r2SCAN run on amorphous InGaZnO4 (cooled at 270 K/ps), Zn atom (with a share of the trapped electrons; neighbours O at 1.93, 2.02 and 2.24 Å; nearest metal Zn at 2.42 Å; 3.48 Å from the defect) at interstitial H (charge -1; as a hydroxyl; nearest metals In at 2.7 Å, In at 2.8 Å, Ga at 3.2 Å, In at 3.5 Å and Zn at 3.5 Å) (remark: such values missed their lab check; a learned potential made the glass; it may ionize in a larger cell; metals trap two of the electrons, and in HSE06 such forms are almost never as stable as charge +1) finished: ⁶⁷Zn NQCC (C_Q) = 24.7 MHz, EFG asymmetry parameter η = 0.63
LAK on r²SCAN geometries run on non-crystalline In–Ga–Zn oxide with [In]:[Ga]:[Zn] = 4:2:3, Zn atom (bonded to 4 O; 2.52 Å from the defect) at interstitial H (charge +1; as a hydroxyl; nearest metals Zn at 2.5 Å, In at 2.6 Å, In at 2.9 Å, In at 3.1 Å and Ga at 3.2 Å) (remark: such values missed their lab check; a learned potential made the glass) finished: ⁶⁷Zn NQCC (C_Q) = -20.2 MHz
r2SCAN run on amorphous In-Ga-Zn oxide (In:Ga:Zn = 1:3:2), Zn atom (with a share of the trapped electrons; neighbours O at 1.94 and 1.98 Å; nearest metal Ga at 2.43 Å; 1.22 Å from the defect) at an O vacancy holding one H (charge -1; as H on metal; the missing O was bonded to 2 Ga and 1 Zn; nearest metals Zn at 1.2 Å, Ga at 1.8 Å, Ga at 2.2 Å, Zn at 3.1 Å and Zn at 3.6 Å) (remark: such values missed their lab check; a learned potential made the glass; metals trap two of the electrons, and in HSE06 such forms are almost never as stable as charge +1; includes a lasting rearrangement of the glass) finished: ⁶⁷Zn NQCC (C_Q) = 44.9 MHz, EFG asymmetry parameter η = 0.24
HSE06 on r²SCAN geometries run on a-In-Zn-O (cation ratio In:Zn = 1:5), Zn atom (bonded to 4 O; to 5 O without the defect; 2.54 Å from the defect) at an O vacancy (charge +2; the missing O was bonded to 4 Zn; nearest metals Zn at 2.0 Å, Zn at 2.4 Å, Zn at 2.4 Å, Zn at 2.5 Å and Zn at 3.2 Å) (remark: such values missed their lab check; a learned potential made the glass; includes a lasting rearrangement of the glass) finished: ⁶⁷Zn NQCC (C_Q) = -12.7 MHz
LAK on r²SCAN geometries run on non-crystalline In–Ga–Zn oxide with [In]:[Ga]:[Zn] = 1:1:4, Zn atom (neighbours O at 1.91, 2.05, 2.05 and 2.07 Å; nearest metal Ga at 2.68 Å; 2.16 Å from the defect) at an O vacancy (charge +2; the missing O was bonded to 4 Zn; nearest metals Zn at 2.0 Å, Zn at 2.1 Å, Zn at 2.2 Å, Zn at 2.8 Å and Zn at 3.3 Å) (remark: such values missed their lab check; a learned potential made the glass) finished: ⁶⁷Zn NQCC (C_Q) = 19.5 MHz, EFG asymmetry parameter η = 0.83
HSE06 on r²SCAN geometries run on a-In-Zn-O (cation ratio In:Zn = 1:1), Zn atom (bonded to 4 O; 3.67 Å from the defect) at an O vacancy (charge 0; the missing O was bonded to 1 In and 3 Zn; nearest metals In at 1.5 Å, Zn at 1.7 Å, Zn at 2.4 Å, Zn at 2.4 Å and In at 3.4 Å) (remark: such values missed their lab check; a learned potential made the glass) finished: ⁶⁷Zn NQCC (C_Q) = -15.5 MHz
r2SCAN run on non-crystalline In–Ga–Zn oxide with [In]:[Ga]:[Zn] = 5:1:6, Zn atom (with a share of the trapped electrons; neighbours O at 1.93, 2.08 and 2.13 Å; nearest metal Zn at 2.46 Å; 1.64 Å from the defect) at an O vacancy holding one H (charge -1; as H on metal; the missing O was bonded to 1 In and 3 Zn; nearest metals Zn at 1.6 Å, Zn at 1.8 Å, In at 2.0 Å, Zn at 2.2 Å and Zn at 3.1 Å) (remark: such values missed their lab check; a learned potential made the glass; it may ionize in a larger cell; metals trap two of the electrons, and in HSE06 such forms are almost never as stable as charge +1) finished: ⁶⁷Zn NQCC (C_Q) = -17.0 MHz, EFG asymmetry parameter η = 0.79
LAK on r²SCAN geometries run on non-crystalline In–Ga–Zn oxide with [In]:[Ga]:[Zn] = 2:1:2, Zn atom (bonded to 4 O at 1.91 to 1.99 Å), defect-free, melt-quenched sample 2 (remark: such values missed their lab check; a learned potential made the glass) finished: ⁶⁷Zn NQCC (C_Q) = -16.5 MHz